Computed values

| crystal | symmetry | method | computed minimum direct energy gap [eV] |
|---|---|---|---|
| strontium molybdate | #23 | r²SCAN | 3.95 |